compound & case & theory & remark & result \\
\hline
loss of a C atom from CCN* to the Si-terminated NbSi2(10-12) surface, leaving CN* + C* & - & rev-vdW-DF2 & the surface itself rearranges & r‡(C–C), breaking bond 1.97 Å; ν_imag of the transition state (magnitude, slab frozen) 329 cm-1; total net Bader charge of the adsorbed species in the TS geometry -2.66 e; ZPVE correction to the forward barrier height -0.07 eV \\
an isolated pair of neutral Na and Ru atoms & lowest electronic state found, head-on collision, by centre-of-mass energy & scalar-relativistic Hartree-Fock & not checked against measurements & distance of closest approach at 1000 eV 0.4932 Å; distance of closest approach at 3000 eV 0.3244 Å \\
the gas-phase ion-pair formation e⁻ + NbO2Cl → NbO2⁺ + Cl⁻ + e⁻ & - & CCSD(T)//ωB97X-D3(BJ) & not checked against measurements; some of this molecule's thresholds have a large triples correction & thermochemical reaction threshold ΔE(0 K) 8.94 eV \\
metathesis reaction MoOCl3 + Si2H6 → MoH(O)Cl2 + SiH3SiH2Cl in the gas phase & - & ωB97X-D3(BJ) & - & entropy change of the reaction at 298 K and 1 bar 14.3 J/(mol K); ΣZPE(products) − ΣZPE(reactants) 1.0 kJ mol⁻¹ \\